First-principles data

Formula  System  Method  Remark  Result
bare rutile SnO2(110)  etch step CH3F(g) → CH3 (on 1 O) + F (on 1 Sn) (CH3F breaking its C-F bond), 1.29 nm² cell  r2SCAN+rVV10  sensitive to the slab's thickness; charges from the smooth valence density  net atomic charge of the reacting Sn in the TS from Bader analysis 2.60 e; net atomic charge of the reacting O in the TS from Bader analysis -1.16 e; net atomic charge of the reacting C in the TS from Bader analysis -0.01 e; net atomic charge of the reacting F in the TS from Bader analysis -0.69 e
hydroxylated (010) surface of β-Ga₂O₃ with terminal and bridging OH densities of 5.8 and 5.8 nm⁻², respectively  reaction O-H* + O-Sn(NMe2)3* → (O)2Sn(NMe2)2* + HNMe2 (later ligand exchange; following O-H* + Sn(NMe2)4 → O-Sn(NMe2)3* + HNMe2; the grafted Sn is bonded to one O and one OH of the surface), A = 1.37 nm² per surface cell  r2SCAN+rVV10  -  QTAIM (Bader) charge of the reacting Sn atom at the transition state 2.36 e; QTAIM (Bader) charge of the reacting N atom at the transition state -1.19 e